First-principles data

When a surface O atom (bonded to 2 Al, and to Zr of the adsorbate; accepting an H bond from O; level with the adsorbate-free surface's top heavy atom) beside the adsorbed product of the step O-H* + Zr(NEtMe)4 → O-Zr(NEtMe)3* + HNEtMe on hydroxylated α-Al2O3(0001), with 15.3 bridging OH per nm² (coverage 0.73 per nm²) is calculated with r²SCAN on r²SCAN+rVV10 geometries (remark: the product may have lower forms), the ground-state QTAIM charge of O is -1.52 e and the Bader charge on O in the core-hole state, including the charge of the hole is -0.89 e.
When a Cl atom (bonded to Zr, and to Hf of the surface; one of 2 alike) of intact adsorbed ZrCl4 on surface-fluorinated monoclinic HfO₂(001) bearing 7.6 bridging fluorine atoms per square nanometer (surface coverage 0.95 nm⁻²) is calculated with r²SCAN+rVV10 (remark: one of several forms of this termination; the surface is metastable, as it has a lower form), the d(Cl–Zr) is 2.53 Å, the adsorbate–substrate bond distance d(Cl–Hf) is 2.62 Å and the height above the topmost non-hydrogen atom of the adsorbate-free surface is 1.4 Å.
When the band of the bend of CH bonded to two C and Ru (mixed with the Si-O stretch of OH bonded to Ru and Si; the 5th highest in wavenumber of 5 such; 7 modes per cell) at the reacting site before the step O-Ru(C5H5)* + H2O → O-Ru(OH)* + CpH (earlier: RuCp2 binds at O-H and loses Cp as CpH) on α-cristobalite SiO2(101) with 4.9 single silanols per nm² (1.6 nm² cell) is calculated with PBEsol (remark: not checked against measurements), the integrated IR absorption intensity per cell, polarised along the surface normal is 87 km/mol.
We ran G0W0@ωB97X-D3(BJ)//ωB97X-D3(BJ) on gaseous SbMe2 (name: dimethylantimony) (remark: not checked against measurements) and found that its binding energy of occupied level 7, counted from the highest, with levels of like energy grouped is 15.9 eV, its binding energy of occupied level 8, counted from the highest, with levels of like energy grouped is 16.4 eV, its binding energy of occupied level 9, counted from the highest, with levels of like energy grouped is 22.1 eV and its binding energy of occupied level 10, counted from the highest, with levels of like energy grouped is 22.7 eV.
We ran rev-vdW-DF2//r²SCAN+rVV10 on the reaction NH3(g) + CH3* → NH2* + CH4(g) (exchange with a surface group; the molecule's H atom bonds to the surface group's C atom, and the rest of the molecule stays on the surface) at a surface Ga atom on clean GaN(101̄0) apart from one Al atom occupying the nearest like top-layer site not bonded to the site (next to an H-covered N atom, in-plane cell area 1.32 nm²) (remark: not checked against measurements) and found that its E_a (relative to the adsorbed state) is 1.51 eV, its TS energy vs. separated reactants is -0.37 eV and its ΔE‡_rev (adsorbed products) is 0.23 eV.
We ran RPBE//rev-vdW-DF2 on the reaction Rh(MeCp)(chd)* → Rh(chd)* + (MeCp)* on Rh(111) precovered with 7.6 CO per nm² (1.57 nm² cell, chd: 1,3-cyclohexadiene) (remark: the clean surface's value is doubtful; the saddle is mainly another motion than the bond's breaking) and found that its difference in gas-referenced transition-state energy between the covered and clean surfaces (covered − clean) is 0.41 eV.
We ran r²SCAN+rVV10 on rescaled rev-vdW-DF2 geometries on an interstitial oxygen impurity just beneath the (101̄0) face of ruthenium (O adlayer at 14.4 at./nm² (10 at./cell), most weakly held atom buried at its energetically preferred site 2.15–4.3 Å down, rest of the layer still on the surface) (remark: the same calculation in rev-vdW-DF2 missed its lab check on pure metals; reference state: metastable, as a structure with a displaced host atom lies lower) and found that its E_rel with respect to O_ads is 0.90 eV.
We ran r²SCAN+rVV10//rev-vdW-DF2 on the surface step IrF₂* + H* → IrF* + HF* on the (100) face of iridium (remark: the same calculation in rev-vdW-DF2 missed its lab check) and found that its reaction barrier referenced to the separately adsorbed reactants is 0.58 eV.
We ran RPBE//r²SCAN+rVV10 on the etch step (*Ge)GeH(OH)2 + HCl(g) → *GeH + GeHCl(OH)2(g) (HCl breaking the last Ge-Ge back bond) on Ge(111), with one H on each top Ge atom (1.25 nm² cell) (remark: not checked against measurements) and found that its E_ads of the reactant (negative if bound) is -0.08 eV, its relative energy of the separated products (separated reactants = 0) is -0.44 eV, its adsorbed product complex energy with respect to the isolated reactants is -0.29 eV and its desorption energy E_des of the volatile product is -0.15 eV.
When the band of the Si-H stretch of SiH bonded to three Si (the higher in wavenumber of 2 such; 3 modes per cell) at the reacting site after the step GaCl3(g) → GaCl2* + Cl* (at two bonded surface atoms (bare Si and bare Si)) on otherwise H-covered Si(110) (1.3 nm² cell) is calculated with r²SCAN+rVV10 (remark: the product may have lower forms), the intensity-weighted band centre (harmonic) is 2179 1/cm, the fundamental frequency in the Morse oscillator model is 2101 1/cm and the harmonic frequency ω of the deuterated analog (D for H) is 1567 1/cm.